When BaSrHf2O6 (space group Amm2, orthorhombic) is calculated with PBE0, the calculated lowest direct bandgap is 6.291 eV. When Li7Ag2N3 (space group R-3m) (+5.4% shear strain between [1-100] and [0001]) is calculated with GW (G₀W₀@PBE), the calculated lowest direct bandgap is 1.512 eV. When a 2D slab of W2SSe3 is calculated with r²SCAN+rVV10, the calculated lowest direct bandgap is 1.753 eV. We ran GW (G₀W₀@PBEsol) on cubic tungsten(VI) oxide (+2.4% strain applied along the [111] axis) and found that its calculated lowest direct bandgap is 2.137 eV. Measurements on unstrained WO3 (P21/c) find a smallest direct gap of 3.5 eV (direct optical gap, photoelectrochemical). We ran PBE0@PBE on Mg2ZnO3 (space group C2/m) and found that its calculated lowest direct bandgap is 5.715 eV. When Al6N5P (space group Cm, monoclinic) is calculated with PBE, the calculated lowest direct bandgap is 0.677 eV. We ran HSE06@PBE on Ga4AlP5 (space group Cm, monoclinic) and found that its calculated lowest direct bandgap is 2.668 eV. We ran HSE06@PBE on a 2D slab of WMoO6 and found that its calculated lowest direct bandgap is 4.111 eV. We ran PBEsol on indium(III) oxide (space group Pnma, orthorhombic) and found that its calculated lowest direct bandgap is 0.335 eV. In experiments on In2O3 (Ia-3), the optical gap is 3.75 eV (direct, undoped). When KFeTe2 (space group C2/c, monoclinic) ((010) plane strained biaxially by -1.5%) is calculated with HSE06, the calculated lowest direct bandgap is 1.329 eV and the highest spin magnetic moment among all atomic sites is 3.552 μB. We ran vdW-DF-cx on In6AlPAs6 (space group Cm, monoclinic) (remark: doubtful: the gap is so narrow that the bands may be crossed or inverted) and found that its calculated lowest direct bandgap is 0.038 eV. We ran HSE06@PBE on β-digallium triselenide (-1.5% equibiaxial strain in (100), other strain components zero) and found that its calculated lowest direct bandgap is 1.814 eV. Measurements on unstrained Ga2Se3 (β, Cc) find a band gap of 1.98 eV (300 K, electrical). We ran PBE+D3(BJ) on CaSn2ZnO4 (space group P4mm, tetragonal) (P = 2 GPa) and found that its calculated lowest direct bandgap is 1.751 eV. We ran PBE on W4Se3Te5 (space group P3m1, trigonal) ((0001) plane strained biaxially by -0.8%) and found that its calculated lowest direct bandgap is 0.983 eV. When SrMgCl4 (space group R-3m) is calculated with LDA, the calculated lowest direct bandgap is 4.005 eV. We ran PBE0@PBE on GaAl5As6 (space group Pmm2, orthorhombic) (+1% strain applied along the [010] axis) and found that its calculated lowest direct bandgap is 2.634 eV.